Within revPBE, trigonal TiGeSi2C2Sn2 (#156) (remark: doubtful: it includes the strain energy of another functional's geometry) is found to have an energy of mixing from GeSiCSn and TiSiCSn in the P3m1 structure of 29.26 meV/atom.